DFT results

When cubic Al₂U (#227) is calculated with PBEsol, the density is 8.799 g/cc, the mean nearest-neighbour distance is 2.846 Å, the lattice parameter along the a axis is 7.611 Å and the ⟨d⟩ from the Al site to its 6 NNs is 2.691 Å. In the lab, Al2U (Fd-3m) shows a density of 8.28 g/cm³ (MgCu2 type, X-ray diffraction) and a = 7.766 Å (MgCu2 type, argon-arc melted).
We ran r2SCAN on rhombohedral Al₄PtRu₂ (#166) and found that its density is 8.094 g/cc, its mean nearest-neighbour distance is 2.510 Å, its lattice parameter along the a axis is 4.230 Å, its unit-cell edge length c is 20.06 Å and its ⟨d⟩ from the Pt site to its 14 NNs is 2.763 Å.
When monoclinic Co₂Hf₃Mn₂ (#12) is calculated with PBEsol, the density is 11.42 g/cc, the mean nearest-neighbour distance is 2.495 Å, the lattice parameter along the a axis is 10.98 Å, the b is 2.992 Å, the unit-cell edge length c is 7.324 Å and the interaxial angle β in the conventional cell is 112.6 °.
When orthorhombic InPd₄ (#74) is calculated with r2SCAN, the density is 11.23 g/cc, the mean nearest-neighbour distance is 2.666 Å, the lattice parameter along the a axis is 4.332 Å, the b is 5.454 Å, the unit-cell edge length c is 13.53 Å and the average Pd-site bond length (first coordination sphere) is 2.831 Å.
We ran PBEsol on Co4PdFe (Cm) and found that its density is 9.700 g/cc, its mean nearest-neighbour distance is 2.453 Å, its lattice parameter along the a axis is 8.349 Å, its b is 2.533 Å, its unit-cell edge length c is 7.092 Å and its interaxial angle β in the conventional cell is 114.7 °.
When tetragonal BaO₆Sb₄ (#123) is calculated with r2SCAN, the density is 6.825 g/cc, the mean nearest-neighbour distance is 2.242 Å, the lattice parameter along the a axis is 4.504 Å, the unit-cell edge length c is 8.641 Å and the average Sb-site bond length (first coordination sphere) is 2.255 Å.
When cubic AuCu₄U (#216) (under uniaxial strain of +0.8% in the [001] direction) is calculated with PBEsol (remark: not the ground state; doubtful: the run may have ended in a false, metastable or unconverged electronic or spin state), the density is 13.26 g/cc, the mean nearest-neighbour distance is 2.601 Å, the shortest U–X distance (X in the first shell) is 2.904 Å, the first-shell U bond distance (max.) is 3.038 Å and the mean transverse normal strain is -0.415 %.
We ran HSE06 on orthorhombic Pb₃S₄Sn (#65) and found that its density is 6.916 g/cc and its mean nearest-neighbour distance is 2.950 Å.
We ran r2SCAN on monoclinic Co₃Ge₂Si₂Zr (#6) and found that its density is 7.133 g/cc, its mean nearest-neighbour distance is 2.362 Å, its lattice parameter along the a axis is 4.932 Å, its b is 3.726 Å, its unit-cell edge length c is 6.015 Å and its interaxial angle β in the conventional cell is 98.61 °.
We ran r2SCAN on tetragonal C₅Si₃Zr₂ (#119) and found that its density is 4.305 g/cc, its mean nearest-neighbour distance is 1.989 Å, its lattice parameter along the a axis is 3.249 Å, its unit-cell edge length c is 23.88 Å and its ⟨d⟩ from the Zr site to its 4 NNs is 2.155 Å.
We ran r2SCAN on La2Rh4FeBi3 (P-4m2) (remark: not the ground state) and found that its density is 10.30 g/cc, its mean nearest-neighbour distance is 2.799 Å, its lattice parameter along the a axis is 4.491 Å, its unit-cell edge length c is 10.97 Å and its average Bi-site bond length (first coordination sphere) is 2.667 Å.
We ran PBEsol on Mg4NiRhRu2Sb4 (I222) and found that its density is 6.925 g/cc, its mean nearest-neighbour distance is 2.680 Å, its lattice parameter along the a axis is 6.003 Å, its b is 6.105 Å, its unit-cell edge length c is 12.41 Å and its ⟨d⟩ from the Ru site to its 12 NNs is 2.816 Å.
We ran r2SCAN on orthorhombic HgLi₂Se₄Si (#31) and found that its density is 4.796 g/cc, its mean nearest-neighbour distance is 2.384 Å, its lattice parameter along the a axis is 8.065 Å, its b is 7.118 Å, its unit-cell edge length c is 6.736 Å and its ⟨d⟩ from the Li site to its 4 NNs is 2.537 Å.
When rhombohedral CoMnSb₂Ti₂ (#160) is calculated with r2SCAN (remark: doubtful), the density is 6.964 g/cc, the mean nearest-neighbour distance is 2.552 Å, the lattice parameter along the a axis is 4.238 Å, the unit-cell edge length c is 20.84 Å and the ⟨d⟩ from the Mn site to its 8 NNs is 2.631 Å.
We ran r2SCAN on trigonal F₆MnNa₂ (#162) (alternating spin-up and spin-down (0001) planes) and found that its density is 3.238 g/cc and its mean nearest-neighbour distance is 1.917 Å.
When tetragonal Ga₄HgInTe₈ (#111) is calculated with r2SCAN, the density is 5.801 g/cc, the mean nearest-neighbour distance is 2.702 Å, the lattice parameter along the a axis is 6.122 Å, the unit-cell edge length c is 12.33 Å and the ⟨d⟩ from the Te site to its 3 NNs is 2.736 Å.
When Cd5S4Se (I4/m) is calculated with PBEsol, the density is 6.289 g/cc, the mean nearest-neighbour distance is 2.675 Å, the lattice parameter along the a axis is 8.625 Å, the unit-cell edge length c is 5.462 Å and the ⟨d⟩ from the Cd site to its 6 NNs is 2.729 Å.
We ran r2SCAN on hexagonal AgAuLa₂Si₂ (#187) and found that its density is 7.525 g/cc, its mean nearest-neighbour distance is 2.796 Å, its lattice parameter along the a axis is 4.415 Å, its unit-cell edge length c is 8.351 Å and its ⟨d⟩ from the Ag site to its 3 NNs is 2.549 Å.
When orthorhombic F₅FrMnTl (#47) is calculated with HSE06, the density is 5.521 g/cc, the mean nearest-neighbour distance is 2.209 Å, the lattice parameter along the a axis is 4.249 Å, the b is 6.099 Å, the unit-cell edge length c is 6.701 Å and the ⟨d⟩ from the Tl site to its 10 NNs is 3.041 Å.
When Sc6Zn6SnPb2 (C2/m) is calculated with r2SCAN, the density is 6.722 g/cc, the mean nearest-neighbour distance is 2.686 Å, the lattice parameter along the a axis is 7.976 Å, the b is 13.64 Å, the unit-cell edge length c is 5.451 Å and the interaxial angle β in the conventional cell is 95.51 °.
We ran r2SCAN on orthorhombic AgIn₄LiPb₂Sr₂ (#38) and found that its density is 6.994 g/cc, its mean nearest-neighbour distance is 2.924 Å, its lattice parameter along the a axis is 6.638 Å, its b is 6.603 Å and its unit-cell edge length c is 12.61 Å.
When cubic FeH₆Yb₂ (#225) is calculated with HSE06, the density is 8.407 g/cc, the mean nearest-neighbour distance is 1.787 Å, the lattice parameter along the a axis is 6.857 Å and the ⟨d⟩ from the Yb site to its 12 NNs is 2.427 Å.
We ran PBEsol on monoclinic Ag₂Cu₂Ni₃ (#12) and found that its density is 9.857 g/cc, its mean nearest-neighbour distance is 2.468 Å, its lattice parameter along the a axis is 8.535 Å, its b is 2.648 Å, its unit-cell edge length c is 7.751 Å and its interaxial angle β in the conventional cell is 93.53 °.
When orthorhombic BH₄Na (#63) is calculated with r2SCAN, the density is 1.093 g/cc, the mean nearest-neighbour distance is 1.390 Å, the lattice parameter along the a axis is 6.196 Å, the b is 5.758 Å, the unit-cell edge length c is 6.442 Å and the average H-site bond length (first coordination sphere) is 1.219 Å. When BH4Na (Fm-3m) is measured, the density is 1.07 g/cm³.
When Mo3Al4 (I4/mmm) is calculated with r2SCAN, the density is 6.172 g/cc, the mean nearest-neighbour distance is 2.684 Å, the lattice parameter along the a axis is 3.207 Å, the unit-cell edge length c is 20.70 Å and the average Mo-site bond length (first coordination sphere) is 2.702 Å.
When tetragonal FeV₇ (#139) is calculated with r2SCAN, the density is 6.744 g/cc, the mean nearest-neighbour distance is 2.529 Å, the lattice parameter along the a axis is 4.153 Å, the unit-cell edge length c is 11.78 Å and the ⟨d⟩ from the Fe site to its 8 NNs is 2.525 Å.
When CuSn2Bi (P21/m) is calculated with PBEsol, the density is 9.208 g/cc, the mean nearest-neighbour distance is 2.847 Å, the lattice parameter along the a axis is 4.040 Å, the b is 8.331 Å, the unit-cell edge length c is 5.772 Å and the interaxial angle β in the conventional cell is 108.8 °.
We ran r2SCAN on orthorhombic Bi₂CoHf₄Zr₂ (#38) and found that its density is 11.79 g/cc, its mean nearest-neighbour distance is 2.822 Å, its lattice parameter along the a axis is 3.638 Å, its b is 13.58 Å, its unit-cell edge length c is 7.833 Å and its ⟨d⟩ from the Co site to its 9 NNs is 2.740 Å.
When cubic Cl₆Cs₂NaYb (#225) ((001) biaxial strain, ε = -1.2%) is calculated with HSE06, the density is 3.676 g/cc, the mean nearest-neighbour distance is 2.826 Å, the shortest Cl–X distance (X in the first shell) is 2.569 Å, the first-shell Cl bond distance (max.) is 2.825 Å and the strain along the (001) plane normal is 0.709 %.
When monoclinic AuO₅PZr (#15) is calculated with r2SCAN, the density is 5.970 g/cc, the mean nearest-neighbour distance is 1.730 Å, the lattice parameter along the a axis is 7.532 Å, the b is 8.460 Å, the unit-cell edge length c is 7.818 Å and the interaxial angle β in the conventional cell is 116.9 °.
When orthorhombic AlCuGaLiSe₄ (#39) is calculated with PBEsol, the density is 4.531 g/cc, the mean nearest-neighbour distance is 2.410 Å, the lattice parameter along the a axis is 7.825 Å, the b is 7.819 Å and the unit-cell edge length c is 11.57 Å.
When ZrNbSiGe (Pmmm) is calculated with r2SCAN, the density is 6.773 g/cc, the mean nearest-neighbour distance is 2.682 Å, the lattice parameter along the a axis is 3.760 Å, the b is 3.826 Å, the unit-cell edge length c is 4.856 Å and the ⟨d⟩ from the Nb site to its 12 NNs is 2.948 Å.